Computed values

We ran PBE0-D3(BJ) on gaseous TaH(OEt)4 and found that its Ta-H distance (centre to ligand) is 1.783 Å, its Ta-O distance (centre to ligand) is 1.890 Å, its intrinsic atomic orbital charge on the central Ta is 1.64 e and its Bader charge on the central Ta is 2.82 e.